Calculated properties

Within PBEsol on r²SCAN geometries, Mo_i in amorphous Y2O3 (charge state +1, EF at midgap, averaged over the lowest-energy site of each cell) (remark: not checked against measurements; a learned potential made the glass; the glass settled further in some cells; this method may prefer other sites) is found to have an insertion energy relative to bulk Mo of 2.59 eV and a solution energy relative to a free Mo atom of -4.53 eV.